Simulation summary

formula & symmetry & functional & mean atomic volume [Å3/atom] \\
\hline
SrAl$_2$Te$_4$ & I422 & BEEF-vdW & 35.0 \\